Relaxed structures from a DFT study of the aqueous cleavage of the Si-O bond of SiF3-OZr(OH)3 (a cluster model of a silicate of Zr) by H3PO4; 3 further explicit waters

They can include metastable forms and fragments. Learned potentials proposed many of the starting structures.

The reactants' complex (3 F, 12 H, 11 O, 1 P, 1 Si and 1 Zr atoms, singlet), relaxed in B3LYP-D4 in a continuum of water:
29
pbc="F F F"
O -1.517 -0.559 0.072
Zr 0.089 -1.695 1.19
O -1.206 -3.093 1.69
O 1.651 -2.381 2.184
O 0.621 -2.207 -0.731
Si 1.182 -2.048 -2.179
F 2.196 -3.212 -2.583
F 2.016 -0.701 -2.422
F 0.067 -2.063 -3.316
O -0.92 0.804 -2.03
P -0.122 2.044 -1.746
O 1.151 2.094 -2.724
O -0.896 3.374 -2.175
O 0.302 2.263 -0.317
O -0.661 -0.354 2.832
O -1.291 2.025 1.911
O 1.336 0.177 0.871
H -1.297 -0.038 -0.77
H -2.163 -3.23 1.663
H 2.572 -2.123 2.318
H 1.884 0.486 1.609
H -2.113 0.003 0.59
H -1.292 3.343 -3.063
H -0.9 0.586 2.547
H -1.397 -0.686 3.371
H -0.761 2.179 1.09
H -1.111 2.785 2.485
H 0.965 0.991 0.415
H 1.615 1.239 -2.78

The products' complex (3 F, 12 H, 11 O, 1 P, 1 Si and 1 Zr atoms, singlet), relaxed in B3LYP-D4 in a continuum of water:
29
pbc="F F F"
O 0.041 -0.739 -0.415
Zr -1.686 0.462 0.489
O -3.191 1.719 0.764
O -2.554 0.014 -1.585
O -0.385 0.986 1.983
Si 2.571 -1.617 1.517
F 2.271 -2.721 0.424
F 3.741 -2.199 2.416
F 1.301 -1.508 2.457
O 1.963 1.933 1.589
P 2.75 1.295 0.382
O 3.023 -0.241 0.886
O 1.853 1.157 -0.828
O 4.073 1.946 0.226
O -2.424 -1.208 1.212
O -1.052 -1.993 -2.6
O -0.595 2.145 -0.628
H -0.194 -1.304 -1.187
H -3.38 2.633 0.513
H -2.728 0.752 -2.19
H -0.97 2.466 -1.463
H 0.783 -0.142 -0.706
H -0.209 0.317 2.661
H 1.005 1.586 1.728
H -2.227 -2.151 1.285
H -0.628 -1.933 -3.471
H -1.419 -2.891 -2.551
H 0.366 1.929 -0.798
H -2.101 -0.695 -2.109

An intermediate (3 F, 12 H, 11 O, 1 P, 1 Si and 1 Zr atoms, singlet), relaxed in B3LYP-D4 in a continuum of water:
29
pbc="F F F"
O -2.43 1.576 -1.836
Zr -1.155 0.009 -0.755
O -2.377 -1.318 -1.501
O 0.055 1.853 -0.542
O 0.058 -0.962 0.419
Si 1.213 -1.55 1.419
F 1.877 -0.582 2.562
F 0.028 -2.004 2.601
F 1.651 -3.126 1.37
O 4.569 -0.009 -0.542
P 2.959 0.007 -0.56
O 2.554 -1.213 0.329
O 2.459 1.306 0.036
O 2.595 -0.231 -2.007
O -2.366 0.609 0.967
O -1.925 -0.335 3.318
O 0.112 -0.216 -2.547
H -2.402 2.521 -1.612
H -2.952 -1.527 -2.249
H 0.026 2.564 -1.201
H 1.129 -0.224 -2.372
H -3.352 1.37 -2.065
H -1.182 -0.957 3.142
H 4.953 0.15 0.336
H -1.566 0.332 3.925
H -2.217 0.268 1.917
H -3.267 0.96 0.892
H -0.093 -0.956 -3.14
H 1.047 1.685 -0.303

An intermediate (3 F, 12 H, 11 O, 1 P, 1 Si and 1 Zr atoms, singlet), relaxed in B3LYP-D4 in a continuum of water:
29
pbc="F F F"
O -0.295 -1.115 -1.833
Zr -1.704 -0.558 -0.156
O -3.077 0.29 0.959
O -3.06 -0.266 -1.956
O -0.059 -0.366 1.189
Si 1.482 -1.197 1.605
F 0.918 -2.491 0.793
F 2.831 -2.076 2.063
F 1.159 -0.888 3.176
O 3.836 1.432 -0.57
P 2.349 0.851 -0.481
O 2.418 -0.072 0.812
O 1.463 2.045 -0.235
O 2.032 0.003 -1.679
O -2.147 -2.447 0.062
O 0.094 2.103 2.117
O -1.011 1.472 -0.902
H 0.624 -0.682 -1.817
H -3.417 1.181 1.113
H -2.861 -0.755 -2.773
H -1.168 1.695 -1.833
H -0.16 -2.063 -1.986
H -0.084 0.537 1.635
H 4.516 0.767 -0.773
H -1.931 -3.319 -0.293
H 0.635 2.205 2.915
H 0.7 2.291 1.361
H -0.065 1.747 -0.69
H -4.021 -0.322 -1.822
